cubic C (Fd-3m), point defect Pd_{C}, charge +1, spin 1/2, about C3v symmetry, nucleus: Pd with 12 C at 1.85 to 2.56 Å, part of the defect, 1.86 Å from the atom with the most spin
functional: r²SCAN on HSE06 geometries
remark: transition-metal guests' couplings missed their lab check; the orbital term is left out, and may be large
axial term (A∥ − a)/2 of the hyperfine interaction with the palladium-105 nucleus: -47.2 MHz

wurtzite AlN, point defect Pd_{Al}, charge +2, spin 1/2, about Cs symmetry, nucleus: Pd with 4 N at 1.96 to 2.00 Å, part of the defect and with the most spin
functional: DD-PBE0 on HSE06 geometries
remark: transition-metal guests' couplings missed their lab check; the orbital term is left out, and may be large
axial term (A∥ − a)/2 of the hyperfine interaction with the palladium-105 nucleus: 28.7 MHz

rutile SnO2 (P42/mnm), point defect Pd_{Sn}, charge +1, spin 1/2, about C2v symmetry, nucleus: Pd with 6 O at 1.95 to 2.00 Å, part of the defect, 1.95 Å from the atom with the most spin
functional: HSE06 hybrid DFT
remark: transition-metal guests' couplings missed their lab check; the orbital term is left out, and may be large
axial term (A∥ − a)/2 of the hyperfine interaction with the palladium-105 nucleus: 9.47 MHz